gaseous SnMe3(OCH2CF3), name: trimethyl(2,2,2-trifluoroethoxo)tin by binary-encounter-Bethe (BEB) theory on G0W0 levels//ωB97X-D3(BJ) (remark: not checked against measurements) → E(σ_max) for electron-impact ionization 84 eV
reaction CH3* → CH2* + H* on Si-terminated NbSi2(10-12) precovered with 7.8 CH3 per nm², slab area 1.53 × 10⁻¹⁴ cm² per cell by RPBE//rev-vdW-DF2 (remark: not checked against measurements; the surface itself rearranges; the layer rearranges into a higher form than its reference, and a lower one may exist; an adsorbed state may be short-lived; may include a further rebuilding of the surface) → reaction energy E_rxn, non-interacting separate adsorbates -0.04 eV
amorphous In-Zn oxide (In:Zn = 1:3), O atom (bonded to 2 In and 2 Zn; 3.10 Å from the defect) at interstitial H (charge +1; as a hydroxyl; nearest metals Zn at 2.3 Å, Zn at 2.5 Å, In at 2.8 Å, In at 2.8 Å and In at 3.0 Å) by HSE06 on r²SCAN geometries (remark: such values missed their lab check; a learned potential made the glass; includes a lasting rearrangement of the glass) → ¹⁷O quadrupole coupling constant (C_Q) 3.59 MHz
CaF2 (Fm-3m), Hf migration by the interstitial mechanism, path: the lowest for long-range travel, charge +2 by hybrid DFT (HSE06) (remark: a rival form or path lies close; the supercell may bias an open shell's anisotropy; not checked against measurements) → strain derivative of the migration barrier for biaxial strain in the (001) plane (tensile positive), minimum over orientations -161 meV/%, maximum ∂Em/∂ε_biax over orientations, (001) plane, tensile strain positive -66 meV/%, min. dE_m/dε over orientations (uniaxial stress ∥ [110], tensile ε > 0) -106 meV/%, largest (most positive) strain coefficient of the migration energy among orientations, under uniaxial tension along [110] 71 meV/%
4H-SiC, nitrogen-on-carbon substitution adjacent to a vacant silicon site, hk pair with h on the C sublattice and k on the Si sublattice, net magnetic moment 2 μB when the charge is -1 and 1 μB when it is -2 by hybrid DFT (HSE06) → ΔQ in the one-dimensional configuration coordinate diagram (-1/-2) 0.70 amu^½ Å, max. atomic displacement, -1/-2 0.05 Å
the reaction CH3CH2I* → C2H5* + I* on Mo(110) precovered with 5.3 I per nm², 1.12 nm² cell by rev-vdW-DF2 (remark: not checked against measurements; the layer rearranges into a higher form than its reference, and a lower one may exist) → reaction energy E_rxn, non-interacting separate adsorbates -0.99 eV
wurtzite AlN (P63mc), Mg on Al's site next to a vacancy of Al, charge -1, spin 3/2, about Cs symmetry, nucleus: Al with 4 N at 1.83 to 1.90 Å, 1.83 Å from the atom with the most spin, mean of 2 alike by PBEsol on HSE06 geometries (remark: the isotropic part lacks core polarization) → a_iso(²⁷Al) -7.96 MHz, ²⁷Al anisotropic hyperfine constant b (A∥ = a + 2b) 0.55 MHz
rutile TiO2, palladium-on-titanium substitution, charge -2, spin 1, about D2h symmetry, nucleus: Ti with 6 O at 1.86 to 2.03 Å, 3.53 Å from the atom with the most spin, mean of 4 alike by r²SCAN on HSE06 geometries (remark: not checked against measurements) → ⁴⁷Ti quadrupolar coupling constant 16.9 MHz
amorphous phase of In-Ga-Zn-O with 1:1:2 cation stoichiometry, O atom (neighbours Ga at 1.94 Å (which has 4 O), Zn at 2.00 Å (4 O), Zn at 2.02 Å (3 O), Zn at 2.04 Å (4 O); 2.5 Å from the defect) at an O vacancy (charge 0; the missing O was bonded to 2 In and 2 Zn; nearest metals Zn at 1.6 Å, In at 1.9 Å, In at 2.4 Å, Zn at 2.6 Å and Ga at 3.3 Å), convolved with a 1 eV broadening function, energies calibrated on the observed peak of ZnO by r²SCAN with half a core hole (remark: such values missed their lab check; a learned potential made the glass) → O K-edge absorption onset at a cross section of 0.25 Mb 532.27 eV, O K-edge absorption centroid position in the 528–548 eV window 538.78 eV, oxygen K-edge absorption peak energy (1st of 3 peaks) 534.8 eV, O K-edge NEXAFS peak energy (2nd peak out of 3) 538.0 eV, O K-edge XAS peak energy E_peak (3rd of 3) 544.6 eV
1L-PtS2 on polar 1L-Ga2Te3 (α-In2Se3 type), 2×2 top layer, 30° interlayer rotation, √3×√3 polar bottom layer strained to fit, its intrinsic dipole pointing to PtS2 above its fourfold side by rev-vdW-DF2 (remark: not checked against measurements; rough, as the gap is nearly or fully closed; sensitive to the choice of valence shells) → interlayer binding energy 14.68 meV/Å^2, vdW gap d_vdW (atomic plane to atomic plane) 3.430 Å
monoclinic HfO2, calcium-on-hafnium substitution adjacent to interstitial hydrogen, M_tot = 1 μ_B at q = +2, M_tot = 0 μ_B at q = +1 by HISS + one-dimensional multiphonon theory with HSE06 coupling (remark: the same atoms are lower as another defect; the host also self-traps holes; from an extrapolated curve; such values missed their lab check badly, and real capture can be far faster) → hole-capture cross section of the +1 charge state at room temperature, direct multiphonon process 1.9e-17 cm²
a-InGaZnO4 (6.9 OH/nm²), band of the bend of OH bonded to Al and In (the higher in wavenumber of 2 such; one mode per cell) at the reacting site before the step O-H* + O-AlCl2* → (O)2AlCl* + HCl (earlier: AlCl3 monomer binds at O-H and loses Cl as HCl), computational cell 1.2 nm² in area by DFT (PBEsol) (remark: not checked against measurements; one small patch, and a learned potential made the glass; other bonds also changed, which the equation doesn't show) → absolute IR intensity A per cell (E-field perpendicular to the surface) 6.9 km/mol
hexagonal Ru (P63/mmc, hexagonal), randomly distributed Br_Ru substitutional defects, 6.2 for every 100 atomic sites of the perfect crystal by DFT (PBEsol) → d_min(Br–Br) 2.94 Å, minimum interatomic distance r_min for Br-Ru pairs 2.46 Å, d_min(Ru–Ru) 2.52 Å
amorphous phase of In-Ga-Zn-O with 3:2:1 cation stoichiometry, O atom (bonded to 1 In and 2 Ga; 2.70 Å from the defect) at an O vacancy holding two H (charge +2; as one H on metal and a hydroxyl; the missing O was bonded to 2 In and 2 Ga; nearest metals Ga at 1.7 Å, In at 2.3 Å, In at 2.4 Å, Ga at 2.6 Å and In at 3.5 Å) by DFT (r2SCAN) (remark: not checked against measurements; a learned potential made the glass; without the cell's charged background, about 0.2 eV higher per unit of positive charge; with the core hole its sign may differ) → initial-state O 1s binding energy relative to the average for oxygen in the defect-free film 0.16 eV, initial-state O 1s core-level shift (CLS) from the same atom's binding energy in the pristine structure 0.02 eV
monoclinic Al3YN4 (Cm, monoclinic), beryllium-on-yttrium substitution, chemically ordered alloy by hybrid DFT (HSE06) (remark: the host's gap may be too narrow; not checked against measurements) → (1-/1+) level relative to the valence band maximum 1.54 eV, (1-/1+) level's depth below the conduction band minimum 2.19 eV
OH⁻ attack on a Si(OH)3-N(CH3)SiH3 cluster representing SiCN with Si–N bond rupture in aqueous medium, 3 additional explicit water molecules, 1 M etchant, associative mechanism by ωB97M-V/SMD//B3LYP-D4 (remark: this method missed its lab check) → Gibbs free energy of the reactant complex relative to the separated reactants at 25 °C -13.6 kJ mol⁻¹, relative Gibbs energy of TS1 (Si-O formation, 25 °C, separated reactants taken as zero) 44.9 kJ mol⁻¹, free energy of intermediate 1 (adduct) at 25 °C with respect to the separated reactants 20.1 kJ mol⁻¹, Gibbs free energy of the second transition state (H transfer) relative to the separated reactants at 25 °C 42.5 kJ mol⁻¹, relative Gibbs energy of the adduct INT2 (25 °C, separated reactants as zero) 20.9 kJ mol⁻¹, ΔG(TS3, Si–N cleavage) vs. separated reactants at 25 °C 30.6 kJ mol⁻¹
wurtzite ZnO, ruthenium-on-zinc substitution, charge 0, spin 2, about Cs symmetry, nucleus: Zn with 4 O at 1.96 to 1.98 Å, 3.13 Å from the atom with the most spin, mean of 2 alike by DD-PBE0 on HSE06 geometries → ⁶⁷Zn quadrupolar coupling constant CQ 6.39 MHz, N↑ − N↓ in the atom's Voronoi cell 0.005 electrons
γ-InSe (R3m) with As on 6.25% of the Se sites (1.1×10²¹ cm⁻³), bulk layered crystal, periodic array of neutral dopants, site beside 3 In (in its layer's lower half, along z), at the undoped r2SCAN+rVV10 lattice, site symmetry 3m by r²SCAN on r²SCAN+rVV10 geometries (remark: the same calculation in HSE06 missed its lab check; another form is close in energy, and other methods may prefer it) → SOC-induced change in optical effective mass (undoped host, rigid bands, same hole concentration) 1 %
H/Si(111) (H-capped everywhere but the reacting site), band of the bend of SiH bonded to three Si (2 modes per cell) at the reacting site after the step SiH2Cl2(g) → SiH2Cl* + Cl* (at two neighbouring top atoms (bare Si and bare Si)), computational cell 1.2 nm² in area by DFT (PBEsol) (remark: the product may have lower forms) → intensity-weighted mean harmonic frequency 587 cm⁻¹
diamond-cubic Ge (Fd-3m), Ga on Ge's site next to S on Ge's site, at the measured lattice, charge 0, spin 1/2, about C3v symmetry, nucleus: Ge with 4 Ge at 2.45 to 2.46 Å, 9.78 Å from the atom with the most spin, mean of 3 alike by PBEsol on HSE06 geometries (remark: the cell is far too small for this state; sensitive to the k-mesh; rough, as it's sensitive to the k-mesh; the isotropic part lacks core polarization) → isotropic hyperfine coupling A_iso of the ⁷³Ge nucleus -8.71 MHz, b(⁷³Ge) (hyperfine tensor with A∥ = a + 2b) -0.12 MHz
monoclinic (P21/c) HfO2 with La on 12.5% of the cation sites and compensating vacancies on 3.12% of the O sites, with the dopants filling adjacent cation planes in turn, normal to the polar phase's a axis, stress-free, Hf28La4O62 cell by DFT (PBEsol) (remark: not checked against measurements) → energy difference from the polar Pca2_1 phase, E − E(Pca2_1) -32.8 meV per formula unit
HF2⁻ attack on an AlF2(H2O)-NHAl(OH)2(H2O) cluster representing AlN with Al–N bond rupture in aqueous medium, plus 3 explicit H2O, etchant conc. 1 M, route beginning with attachment of the incoming group to the metal by LC-ωPBE-D3(BJ)/SMD//B3LYP-D4 (remark: this method missed its lab check; includes the metal's uptake of water; the metal may hold too few waters; forms with a further bridge, which can be much lower, were left out) → Gibbs free energy of the reactant complex relative to the separated reactants at 25 °C -7.6 kJ mol⁻¹, relative Gibbs energy of TS1 (Al-F formation, 25 °C, separated reactants taken as zero) 10.1 kJ mol⁻¹, Gibbs free energy at 25 °C of intermediate Int1 (after the metal binds a new ligand other than water, before bond cleavage) referenced to the infinitely separated reactants -29.3 kJ mol⁻¹, ΔG‡(TS2) with respect to the separated reactants for Al–F bond formation at 25 °C -6.6 kJ mol⁻¹, relative Gibbs energy ΔG of INT2 (bond uncleaved, incoming non-water group bound to the metal, 25 °C, separated reactants as zero) -43.4 kJ mol⁻¹, ΔG(TS3, Al–N cleavage) vs. separated reactants at 25 °C -5.7 kJ mol⁻¹
transition state for the gas-phase ligand-exchange reaction RuOF4 + SiH2I2 → RuOF3I + SiH2FI, S = 0 pathway by ωB97X-D3(BJ) → length of the forming Si–F bond 2.21 Å, Mayer bond index for the forming Si-F bond 0.26
the aqueous cleavage of the Ge-O bond of Ge(OGeH3)2(OH)-OGeH3 (a cluster model of GeO2) by water, 3 further explicit waters, in pure water, associative path by PBE0-D3(BJ)/SMD//B3LYP-D4 (remark: this method missed its lab check; the change with temperature is unreliable) → log10 k (Eyring, per bond, k in s⁻¹, 80 °C, pure water) 1.7, log10 k (Eyring, per bond, k in s⁻¹, 160 °C, pure water) 2.0
hydroxylated hexagonal La2O3(0001), with 10.0 OH per nm², N atom (in C6H18N3Zr; bonded to 2 C and Zr; accepting an H bond from O; one of 3 alike) of the adsorbed product of the step O-H* + Zr(NMe2)4 → O-Zr(NMe2)3* + HNMe2, coverage 0.83 per nm² by r²SCAN on r²SCAN+rVV10 geometries (remark: one of several forms of this termination; the surface is metastable, as it has a lower form; the product may have lower forms; a little less sure, as it converged slowly) → Q_Bader of N (final state, incl. core-hole charge) -1.22 e, increase in the adsorbate's Bader electron population with the core hole (an overestimate of the charge transfer) 0.17
a Si dangling bond (backed by three O) with added H near the interface of SiO2 on Si(110) (model 2), 3.5 Å into the amorphous SiO2 from interface 1 by DFT (r2SCAN) (remark: one site in one model; this method missed its lab check) → Si–H bond length in charge state 0 1.453 Å, harmonic Si-H stretching-mode wavenumber (q = 0) 2411 cm⁻¹, anharmonic ν̃(Si–H) stretch, charge state 0 2356 cm⁻¹, harmonic Si–deuterium stretch wavenumber, q = 0 1735 cm⁻¹, anharmonic Si-deuterium stretching vibrational frequency in the 0 charge state 1706 cm⁻¹
silicon–oxygen bond rupture by the combined action of HF and HCl in water for the Si(CH3)(OH)2–OSi(OH)3 cluster representing a low-k organosilicate, explicit solvation by 3 extra waters, 1 molar etchant in preassociated form, associative channel by LC-ωPBE-D3(BJ)/SMD//B3LYP-D4 (remark: this method missed its lab check) → Gibbs free energy of the reactant complex relative to the separated reactants at 25 °C 13.2 kJ mol⁻¹, free energy of TS1 with respect to the isolated reactants at 25 °C (Si–F formation with 2 H transfers) 48.5 kJ mol⁻¹, free energy of intermediate 1 (adduct) at 25 °C with respect to the separated reactants 38.7 kJ mol⁻¹, Gibbs free energy of the second transition state (H transfer) relative to the separated reactants at 25 °C 45.8 kJ mol⁻¹, relative Gibbs energy of the adduct INT2 (25 °C, separated reactants as zero) 42.3 kJ mol⁻¹, Gibbs free energy of the product complex relative to the separated reactants at 25 °C 3.4 kJ mol⁻¹
surface step MoI4* + SiH3* → MoI3* + SiH3I* at MoSi2(110) in its tetragonal phase with mixed Mo/Si termination by harmonic transition-state theory on r²SCAN+rVV10//rev-vdW-DF2 (remark: the same calculation in rev-vdW-DF2 missed its lab check on barriers) → log10 of the forward reaction rate per site in s⁻¹ at unit coverages and 200 °C 7.9, log10 of the forward reaction rate per site in s⁻¹ at unit coverages and 300 °C 8.7, log10 of the forward reaction rate per site in s⁻¹ at unit coverages and 400 °C 9.3, log10 of the backward rate constant in site⁻¹ s⁻¹ at 300 °C and unit coverages 12.8
gaseous MnCp(CO)2(OH2), name: aquadicarbonyl(cyclopentadienyl)manganese by r²SCAN-D4//ωB97X-D3(BJ) (remark: not checked against measurements; the double hybrid and the other functionals disagree) → adiabatic ionization potential 6.54 eV, adiabatic EA with the anion optimized to a complex of weakly interacting fragments 1.36 eV
interface diffusion of B along the Rh(111)‖3C-SiC(111) coincidence interface (Si-terminated 3C-SiC), lattices matched 4:3 by surface cells, in-plane rotation 30°, SiC lattice strained to fit by 0.7% and 0.7% by DFT (PBEsol) (remark: the same calculation in r2SCAN missed its lab check; an idealized interface) → E_seg relative to the most stable bulk Rh site (negative = bound) -0.27 eV
cubic BN (F-43m, cubic), vanadium-on-boron substitution by DD-RSH-CAM (remark: less sure for a partly filled d or f shell; this method missed its lab check) → (1+/2+) level relative to the valence band maximum 0.39 eV, (1+/2+) level's depth below the conduction band minimum 6.15 eV, (0/1+) level relative to the valence band maximum 2.06 eV, (0/1+) level's depth below the conduction band minimum 4.48 eV, (1-/0) level relative to the valence band maximum 5.96 eV, (1-/0) level's depth below the conduction band minimum 0.58 eV
beta-Si3N4 (P63/m), Al on Si's site next to Al on Si's site, charge -1, spin 1/2, about Cs symmetry, nucleus: Si with 4 N at 1.69 to 1.75 Å, 4.32 Å from the atom with the most spin, mean of 2 alike by hybrid DFT (HSE06) → N↑ − N↓ in the atom's Voronoi cell 0.000 electrons